MoV₃Si₂Ge₂ (Pmm2, orthorhombic); PET-OMAD-S (machine-learned potential); atomic volume: 13.8 Å³ per atom
Pb₃Se₄ (Pbam, orthorhombic); DFT-PBEsol (remark: doubtful: it relaxed to a cell whose proportions differ from the given one's by over 8%; without LO-TO splitting); highest phonon wavenumber at q = 0 (without LO–TO splitting): 153 cm^-1